Calculated properties

compound & space group & system & method & remark & result & expt. \\
\hline
MnPt2Zn8 & Immm & (001) surface, 10.5 Å film & r2SCAN+rVV10 & not the ground state; doubtful & spin polarisation in the vicinity of the Fermi level -26.67 % & - \\
Pd13Ni2 & P-1, no. 2 & - & r2SCAN & - & net magnetization 0.5 μB per atom & - \\
In3Ga2AlN6 & P2, no. 3 & - & HSE06 & - & calculated largest energy gap near the Fermi level 1.856 eV; calculated energy gap between occupied and unoccupied states 1.856 eV & - \\
Sr2Ir3Rh & R-3m, no. 166 & - & PBEsol & - & mean atomic volume 19 Å3/atom & - \\
RbLiTeCl6 & P312 & - & PBEsol & - & CBM effective mass 1.69 m0 & - \\
ordered Si0.5Ge0.5 & Imm2, no. 44 & S dopant on a Ge site (next to 4 Si), 1 of 16 replaced & LDA & - & calculated energy gap between occupied and unoccupied states 0.000 eV & - \\
Ru3CuAl6 & Amm2, no. 38 & - & PBEsol & - & bulk modulus 172 GPa & - \\
HfTaAg & P4/nmm, no. 129 & Zr dopant on a Ta site, 1 of 8 replaced & MACE-MPA-0 (machine-learned potential) & - & substitutional energy 0.3 eV & - \\
Ba6NiCu & P-31c & (10-10) surface, 13.2 Å film & HSE06 & - & density of electronic states g(E) within roughly 0.2 eV on either side of the Fermi level 0.750 states/eV per atom & - \\
HgMoNi2 & P4/mmm & - & PET-OMat-S (machine-learned potential) & - & second-order elastic constant C44 69.97 GPa; Poisson's ratio (Hill) 0.341; longitudinal sound speed in the polycrystalline material 4.504 km s⁻¹; v_t (polycrystal) 2.215 km s⁻¹; Debye temperature derived from elastic moduli 304.0 K & - \\
ScZrSnC & P-6m2, no. 187 & neutral Sn self-interstitial, vs. pure elements, 32 atoms/cell & TM & doubtful: it includes the strain energy of another functional's geometry & energy of formation 3.6 eV & - \\
SnGe5 & C2221, no. 20 & - & r2SCAN & - & density of electronic states g(E) within roughly 0.4 eV on either side of the Fermi level 0.035 states/eV per atom & - \\
ZnInAsTe & R3m & (11-20) surface, 4.3 Å film & LDA & - & ionisation energy 5.4 eV & - \\
BaMgAsF & P4/nmm & (100) surface, 13.1 Å film & LDA & - & calculated direct gap E_g,dir 1.359 eV & - \\
CuTa2O6 & Imm2, no. 44 & Co dopant on a Cu site, 1 of 4 replaced & HSE06 & doubtful & calculated largest energy gap near the Fermi level 2.654 eV & undoped CuTa2O6 (phase not stated): band gap 2.4 eV \\
Ni2SeTe2 (0 0 1) surface & P-1, no. 2 & d_slab = 19.9 Å & HSEsol & doubtful: it includes the strain energy of another functional's geometry & E_surf 0.2 J m⁻² & - \\
Sc2Rh4Pt2B & I4/mmm, no. 139 & C dopant on a B site, 1 of 4 replaced & HSE06 & - & density of electronic states g(E) within roughly 0.4 eV on either side of the Fermi level 0.509 states/eV per atom & - \\
BaSr3S2H4 & Cm, no. 8 & - & HSE06 & - & calculated energy gap 2.8 eV & - \\
α-Ga2O3 & R-3c & (0001) surface, 6.7 Å film & r2SCAN & - & electron affinity χ 3.6 eV & Ga2O3 (C2/m): electron affinity 4 eV (approximate) \\
YFe4As2 (1 0 0) surface & P42/mnm, no. 136 & d_slab = 10.7 Å & r2SCAN & - & net magnetization 1.6 μB per atom & - \\
ordered InAs0.25Sb0.75 & P3m1, no. 156 & neutral Sb monovacancy (site 1 of 3), supercell of 32 atoms & r2SCAN & - & mean outward NN displacement Δr around the defect -0.174 angstrom; displacement d_max of the most displaced host atom 0.490 angstrom & - \\
epsilon-Ti2N (1 1 0) surface & - & d_slab = 3.5 Å & HSE06 & - & work function φ 3.7 eV & - \\
AuZn5 & P21/m, no. 11 & - & HSEsol & - & calculated energy gap 0.0 eV & - \\
Ba2HgO3 & C2/c, no. 15 & - & MACE-MPA-0 (machine-learned potential) & - & E_form -1.9 eV per atom & - \\
AuAgIn & I4mm & (110) surface, 11.2 Å film & HISS & - & density of electronic states g(E) within roughly 0.2 eV on either side of the Fermi level 0.198 states/eV per atom & - \\
CoWP2 (11-20) surface & P63/mmc, no. 194 & d_slab = 8.2 Å & LDA & - & density of electronic states g(E) within roughly 0.2 eV on either side of the Fermi level 0.662 states/eV per atom & - \\
MgS2 (0 0 1) surface & Pa-3, no. 205 & d_slab = 9.1 Å & HSE06 & - & calculated energy gap 3.5 eV & - \\
Rb2CuCl2Br2 (0 0 1) surface & Cmce, no. 64 & d_slab = 10.7 Å & PBEsol & - & electron affinity χ 5.5 eV & - \\
ZrV2B2 (1 0 0) surface & I4/mmm, no. 139 & d_slab = 6.8 Å & PBEsol & - & work function φ 4.2 eV & - \\
TiTa8 (1 0 0) surface & I4/mmm, no. 139 & d_slab = 9.8 Å & r2SCAN & - & E_surf 2.7 J m⁻² & - \\
HgZn2S3 (0 1 0) surface & Cmc21, no. 36 & d_slab = 10.2 Å & r2SCAN+D4 & - & electron affinity χ 4.4 eV & - \\
Mg3In2Ga & - & (010)-oriented slab, ~14 Å slab cut parallel to {110} of the tetragonal parent structure, with Ge occupying the outermost Ga sites & TM & doubtful & density of electronic states g(E) within roughly 0.2 eV on either side of the Fermi level 0.386 states/eV per atom & - \\